Crystal  Symmetry  Case  Functional  Remark  Result
orthorhombic Pd5Tl  Cmmm  -  PBEsol+SOC  -  computed energy gap 0.00 eV
trigonal ordered Cd0.125Zn0.875S0.5Se0.5  P3m1  -  GGA-PBEsol  -  elastic stiffness coefficient c13 42.20 GPa; elastic stiffness coefficient c33 129.2 GPa; elastic stiffness coefficient c44 23.74 GPa; Poisson's ratio (Voigt–Reuss–Hill average) 0.318; polycrystalline longitudinal sound velocity 4.642 km/s; transverse wave speed cT in a polycrystalline solid 2.400 km/s
orthorhombic Ru4Al3Ge  Pmmm  -  PET-OMat-S (machine-learned potential)  -  wavenumber of the lowest-lying optical phonon at the Brillouin zone centre (negative if imaginary) 97.29 1/cm
La4NiAl3  Pmm2  on the lattice of La4NiGa3  HSE  -  N(E) within ~0.2 eV of EF 0.731 states/eV per atom
tetragonal ordered Sr0.5Ca0.5RuGe  P4mm  -  GGA-PBEsol  -  wavenumber of the lowest-lying optical phonon at the Brillouin zone centre (negative if imaginary) 107.0 1/cm
rhombohedral ordered MoS0.5Se0.5Te  R3m  -  r2SCAN+rVV10  -  effective mass of electrons 0.86 m0
tetragonal Ti4Fe  I4/m  -  vdW-DF-cx  -  volume 15.0 Å^3/atom
orthorhombic SrPb3Se4  Cmmm  -  GGA-PBEsol  doubtful  effective mass of electrons 0.13 m0
KBC  P63/mmc  -  r²SCAN  -  volumetric mass density 2.964 g cm⁻³; average nearest-neighbour interatomic distance 2.052 Å; cell length a 2.857 Å; c-axis length 9.815 Å; ⟨dNN⟩ (K site, 18-fold coordination) 2.923 Å
monoclinic Cd3Sn3Se2Te4  C2/m  -  PET-MAD-S 1.6 (machine-learned potential)  -  volume 28.6 Å^3/atom
tetragonal AgIn2PSe2  I-4m2  -  PET-MAD-S 1.6 (machine-learned potential)  -  volume 27.2 Å^3/atom
monoclinic ScIn3Se4Te2  Cm  -  rVV10  without LO-TO splitting  highest-frequency Γ mode without LO–TO splitting 220 1/cm
rhombohedral ordered Cs0.25K0.75HS  R3m  -  SevenNet-0 (machine-learned potential)  -  Debye temperature derived from elastic moduli 149.8 K
orthorhombic MnIr2  Cmmm  -  MACE-MPA-0 (machine-learned potential)  -  wavenumber of the lowest-lying optical phonon at the Brillouin zone centre (negative if imaginary) 96.70 1/cm
rhombohedral In4NAs2Bi  R3m  -  r2SCAN+rVV10  -  N(E) within ~0.2 eV of EF 0.143 states/eV per atom
rhombohedral ordered Sn0.25Ge0.75S0.25Se0.75  R3m  -  PET-OMat-S (machine-learned potential)  -  compression modulus 34 GPa